First-principles data

Formula, System, Theory, Remark, Result
"antipolar o-ZrO₂ (100) film (Pbca, freestanding, 6 cation layers thick)", "orientation given for a 10.1 × 5.3 × 5.1 Å bulk cell, each surface with 1 NH in place of 1 O per 27 Å²", r²SCAN+rVV10, not checked against measurements, "specific surface energy (mean of both faces, relative to the crystal and free NH3 and H2O at 0 K) 2.87 J m-2; total energy referenced to the monoclinic (P21/c) bulk crystal and isolated NH₃ and H₂O at T = 0 K 820.7 meV per cation; energy of the parent bulk crystal relative to the bulk monoclinic (P21/c) phase 21.0 meV per cation; ΔE_rxn of the bare slab with NH₃, evolving H₂O, per O exchanged for NH (negative if exothermic) 1.260 eV"
"antipolar o-Hf₀.₅Zr₀.₅O₂ (010) film (Pbca, freestanding, 6 cation layers thick)", "uncapped, strained -3% along both in-plane axes, Hf and Zr each occupying every other cation plane, face indexed on a 10.0 × 5.2 × 5.1 Å lattice", one-shot HSE06 on r²SCAN+rVV10 orbitals and geometries, not checked against measurements, "specific surface energy (mean of both faces, relative to the equally strained crystal) 1.79 J m-2; E_rel (ref. bulk m-phase, P21/c, at zero strain) 580.8 meV per cation; bulk energy difference ΔE (equally strained parent crystal minus unstrained monoclinic P21/c) 137.3 meV per cation"